DFT results

formula; space group; functional; average volume per atom [A^3/atom]
Ti2Rh3Co3; P-4m2; CHGNet 0.3.0 (machine-learned potential); 13.2
trigonal Hg2SeTe; P3m1, #156; SevenNet-0 (machine-learned potential); 34.0